Computed values

- monoclinic Cu2SiS3, Cu hopping between interstitial positions, ion charge: 1, path: the easiest that leads in all three directions: r2SCAN on a learned potential's paths Em (3D) 0.25 eV
- sellaite (magnesium difluoride), Mg diffusion via vacancies, ion charge: 2, path: the easiest that leads in all three directions: r2SCAN on a learned potential's paths Em (3D) 1.25 eV